Computed values

r2SCAN+rVV10 run on cubic PdAs2(100)/cubic LaNi2(111) interface finished: work per unit area to separate the interface into two free surfaces = 2.87 J m⁻², shortest interatomic distance across the interface = 2.24 Å, work function of PdAs2 minus that of LaNi2 = 2.34 eV
dielectric-dependent PBE0 run on amorphous Al2O3 on GaN (remark: a learned potential made the glass) finished: calculated band gap of the dielectric = 7.250 eV